Simulation summary

cubic La4 Rh3 (No. 220) (after r2SCAN structural relaxation) was studied in LAK + Boltzmann transport with a constant mean free path (remark: the same calculation in r2SCAN missed its lab check), where its ordinary RH (295 K, B → 0) equals -1.83 ×10⁻¹⁰ m³/C.

Within HSE06 on r²SCAN geometries, an O atom (neighbours Ga at 1.85 Å (which has 5 O), Zn at 2.01 Å (5 O), In at 2.20 Å (5 O), In at 2.26 Å (6 O); 2.84 Å from the defect) at an O vacancy (charge +1; the missing O was bonded to 2 In and 2 Ga; nearest metals Ga at 1.9 Å, In at 2.0 Å, In at 2.6 Å, Ga at 2.7 Å and Zn at 3.0 Å) in amorphous In-Ga-Zn oxide (In:Ga:Zn = 2:3:1) (remark: a learned potential made the glass; this form is never the stable one in HSE06) is found to have a s contribution to the local spin moment in the PAW sphere of 0.006 electrons and a p-orbital spin population in the atom's PAW sphere of 0.055 electrons.

Within HSE06 (partly with r²SCAN force constants) + T-matrix and Boltzmann transport, the Be(Si) defect in β-SiC (defect charge -1, spin moment 1 μB, 1×10²⁰ defects per cm³, phonon-electron scattering not included) (remark: the same calculation in r2SCAN missed its lab check on dopants that give free carriers; the defect's scattering is probably a little low; leaves out scattering by the defect's spin or reorientation; may not be converged in the phonon mesh; from a small supercell, whose images affect the defect strongly) is found to have a relative lowering of the 300 K lattice thermal conductivity of 45 % and a 300 K thermal resistivity rise due to defects of 1.5 m K/kW.

Within ωB97X-D3(BJ), the transition state of the gas-phase reaction Zr(N(CH3)2)4 + cyclo[NHSiH2NHSiH2] → Zr(cyclo[NSiH2NHSiH2])(N(CH3)2)3 + HN(CH3)2 (singlet path; second reactant: a molecular model of a silazane ring of two Si; surface modeled: silicon nitride) is found to have a r(H–N) for the bond being formed of 1.39 Å and a BO_Mayer(H–N) of the forming bond of 0.35.

CH3OH* dissociation to CH2OH* + H* over the hexagonal MoSi2(10-11) surface with Si termination was studied in harmonic transition-state theory on rev-vdW-DF2 (remark: this method missed its lab check on barriers), where its log10(kf/s⁻¹) at 200 °C equals -1.4, its log10(kf/s⁻¹) at 300 °C equals 0.9, its log10(kf/s⁻¹) at 400 °C equals 2.5 and its reactive sticking coefficient at 300 °C (log10) equals -10.5.

(tert-butyl)phosphine adsorbed on NH2/NH-terminated amorphous Si3N4 (4.3 NH2/nm², 4.3 NH/nm²) (at a gas pressure of 10 Pa, in a 1.16 nm² simulation cell) was studied in transition-state theory on HSE06-D3(BJ)//r²SCAN+rVV10 (remark: not checked against measurements; one patch of a glass that a learned potential made; the slab has a lower form), where its log10 of the equilibrium fractional coverage by the intact molecule at 250 °C, ignoring reactions equals -6.7.

Within r²SCAN+rVV10, one Fe atom on free-standing pristine monolayer InSe (remark: this method missed its lab check; may not be converged) is found to have a transition-state energy relative to the isolated atom, for passage through the sheet of -1.38 eV and an energy of the penetration transition state referenced to bulk Fe of 3.51 eV.

Within DFT-r2SCAN, a Ga atom (bonded to 4 O; 3.76 Å from the defect) at an O vacancy (charge 0; the missing O was bonded to 1 Ga and 2 Zn; nearest metals Ga at 1.4 Å, Zn at 1.8 Å, Ga at 2.9 Å, Zn at 3.1 Å and Ga at 3.8 Å) in low-density amorphous InGaZnO4 (5.53 g/cm³) (remark: not checked against measurements; a learned potential made the glass; with the core hole its sign may differ) is found to have an initial-state Ga 1s core-level shift (CLS) from the mean Ga binding energy in the defect-free film of -0.32 eV and an initial-state chemical shift of the Ga 1s XPS binding energy from the same atom's defect-free value of 0.19 eV.

Within transition-state theory on PBE0-D3(BJ), the gas-phase reaction ZrCl4 + H2S → ZrCl3(SH) + HCl (remark: not checked against measurements; the saddle lies below the separated products; the barrier from the reactants' complex may be much higher) is found to have a log10(k_obs/s⁻¹) under pseudo-first-order conditions, 100 Pa co-reactant, 200 °C of -2.4, a log10(k_obs/s⁻¹) under pseudo-first-order conditions, 100 Pa co-reactant, 300 °C of -1.4 and a log10(k_obs/s⁻¹) under pseudo-first-order conditions, 100 Pa co-reactant, 400 °C of -0.7.

Within DFT-PBEsol, the band of the skeletal bend at Hf bonded to F and six O (mixed with the skeletal bend at W bonded to five F and two O; the 2nd highest in wavenumber of 4 such; one mode per cell) at the reacting site after the step O-H* + WF6 → O-WF5* + HF on hydroxylated monoclinic HfO2(-111), with 2.3 terminal OH and 2.3 bridging OH per nm² (1.3 nm² cell) (remark: not checked against measurements; the product may have lower forms) is found to have an infrared intensity per cell for polarization perpendicular to the surface of 1.5 km/mol.

Within DD-PBE0 on HSE06 geometries, the Al(Hf) defect in monoclinic Hf1 O4 Zr1 (No. 7) (polar orthorhombic phase, Hf and Zr in alternate (001) planes, charge 0, spin 1/2, about C1 symmetry, nucleus: Zr with 7 O at 2.01 to 2.40 Å, 2.4 Å from the atom with the most spin) (remark: a lower, rearranged state exists) is found to have a ⁹¹Zr quadrupole coupling constant CQ of -50.6 MHz and a net unpaired spin inside the atomic Voronoi polyhedron of -0.006 electrons.

The As(O) defect in ceria (CeO2) (No. 225) was studied in DFT-r2SCAN, where its net atomic charge of As from Bader analysis, defect charge state +7 equals 2.69 e, its net atomic charge of As from Bader analysis, defect charge state +5 equals 1.71 e, its net atomic charge of As from Bader analysis, defect charge state +3 equals 0.94 e and its net atomic charge of As from Bader analysis, defect charge state +1 equals 0.16 e.